DFT results

With ωB97M-V//ωB97X-D3(BJ), we obtain for gaseous AlCl2(OCH2CF3) (name: dichloro(2,2,2-trifluoroethoxo)aluminium) a change in the cation's energy on relaxing from the neutral's geometry of -0.63 eV.

Calculations on gaseous GeFCl (name: chlorofluorogermylene) with ωB97M-V//ωB97X-D3(BJ) yield a change in the cation's energy on relaxing from the neutral's geometry of -0.28 eV and a change in the anion's energy on relaxing from the neutral's geometry of -0.23 eV.